crystal  symmetry  case  functional  remark  maximum zone-center phonon frequency (no LO-TO splitting) [cm⁻¹]  expt.
NNbZr<sub>2</sub>  P6<sub>3</sub>/mmc, No. 194  -  DFT-PBEsol  without LO-TO splitting  509  -
Pt6InSi  P4/mmm  -  DFT-HSE06  without LO-TO splitting  209  -
F<sub>6</sub>RbRh  R-3m, No. 166  -  DFT-r2SCAN  without LO-TO splitting  645  -
thortveitite (Sc2Si2O7)  C2/m  +1.5% biaxial strain in the (100) plane  DFT-PBEsol  without LO-TO splitting  1125  -
C<sub>2</sub>O<sub>6</sub>SrZn  R-3, No. 148  -  r²SCAN+D3(BJ)  without LO-TO splitting  1426  -
As<sub>2</sub>AuGe  C2/m, No. 12  external pressure of 10 GPa  BLYP  without LO-TO splitting  235  -
Ag<sub>2</sub>CuIn  I4/mmm, No. 139  -  DFT-PBEsol  without LO-TO splitting  172  -
C<sub>4</sub>HfSi<sub>2</sub>Ti  P3m1, No. 156  -  r²SCAN+D3(BJ)  without LO-TO splitting  842  -
KRhSe<sub>2</sub>  R3m, No. 160  -  PET-OMAD-S (machine-learned potential)  without LO-TO splitting  232  -
In<sub>2</sub>SY<sub>2</sub>  R-3m, No. 166  -  DFT-PBEsol  without LO-TO splitting  328  -
open-framework silicon (Si24)  Cmcm, No. 63  -  DFT-PBEsol  without LO-TO splitting  528  Si (diamond, Fd-3m): highest zone-centre phonon 521 cm⁻¹ (Raman scattering)
AuBa<sub>4</sub>Zn  P4/mmm, No. 123  -  DFT-r2SCAN  without LO-TO splitting  106  -
AsNiS<sub>4</sub>  C2/m, No. 12  -  r²SCAN+rVV10  without LO-TO splitting  373  -
H<sub>2</sub>IK  P2<sub>1</sub>/m, No. 11  -  r²SCAN+D3(BJ)  without LO-TO splitting  4387  -
ScB4N5  I-4m2  -  DFT-HSE06  without LO-TO splitting  1181  -
Ru<sub>2</sub>SnZr  Fm-3m, No. 225  -  DFT-r2SCAN  without LO-TO splitting  214  -
1T-tin diselenide  -  -  r²SCAN+D3(BJ)  without LO-TO splitting  251  -
Ir5Ru3  P4/mmm  -  DFT-r2SCAN  without LO-TO splitting  240  -
AlLaMgY  F-43m, No. 216  -  DFT-r2SCAN  without LO-TO splitting  219  -
Ag2O3  Fdd2  -3% biaxial strain in the (100) plane  DFT-PBEsol  without LO-TO splitting  605  -
Mn<sub>3</sub>Te<sub>4</sub>  R-3m, No. 166  -  rVV10  without LO-TO splitting  187  -
HgMgSe<sub>3</sub>Zn  P3m1, No. 156  biaxially strained by -2% in the (11-20) plane  PET-MAD-S 1.6 (machine-learned potential)  without LO-TO splitting  309  -
Pd<sub>7</sub>Ti  I4/mmm, No. 139  biaxially strained by +2.4% in the (100) plane  PET-OMAD-S (machine-learned potential)  without LO-TO splitting  224  -
CoGeMn<sub>2</sub>  F-43m, No. 216  +0.75% uniaxial strain parallel to [001]  DFT-r2SCAN  without LO-TO splitting  273  -
Cu<sub>2</sub>Zr<sub>3</sub>  I4/mmm, No. 139  external pressure of 4 GPa  DFT-HSE06  without LO-TO splitting  234  -
Al2B4N3P3  C222  +1.5% uniaxial strain along [100]  DFT-r2SCAN  without LO-TO splitting  895  -
P<sub>2</sub>ScTi<sub>2</sub>Zr  I4mm, No. 107  -  DFT-PBEsol  without LO-TO splitting  362  -
Cd<sub>6</sub>S<sub>3</sub>SeTe<sub>2</sub>  C2, No. 5  under +2.4% shear between [100] and [010]  PET-OMAD-S+D3(BJ) (machine-learned potential)  without LO-TO splitting  284  -
CrMgO<sub>6</sub>Pb<sub>2</sub>  I4/m, No. 87  -  PET-MAD-S 1.6 (machine-learned potential)  without LO-TO splitting  727  -
Hg<sub>4</sub>Pb<sub>2</sub>S<sub>3</sub>Se<sub>3</sub>  P1, No. 1  biaxially strained by +1% in the (001) plane  DFT-PBEsol  without LO-TO splitting  269  -
LiLaSe2  P-3m1  -  PET-OMAD-S (machine-learned potential)  without LO-TO splitting  293  -
Zr2InGa  P4/mmm  -  HISS  without LO-TO splitting  226  -